Calculated properties

compound, symmetry, method, result
Mo₄BeB₃, "Pmm2, #25", r²SCAN, unscreened plasma energy of free electrons 5.70 eV; least unscreened plasma energy over polarisations 5.10 eV; plasmonic quality −ε1/ε2 at 633 nm 0.12; sunlight absorbed by an opaque piece 39 %; daylight through a 10 nm film 26 %; width of hyperbolic range 0.00 eV
MgZrSe₃, "P2₁/m, #11", r2SCAN+rVV10, mean electron mass 0.69 m_e
TlAlTe₂, "C2/m, #12", r2SCAN+rVV10 shifted to the HSE06 gap, refractive index at 589 nm (at 9° from a) 3.59; refractive index at 589 nm (along b) 3.60; refractive index at 589 nm (nearly perpendicular to the ab plane) 3.76
CsCaTbBr₆, "P3̄1c, #163", r2SCAN+rVV10, distance to the next valence band 0.00 eV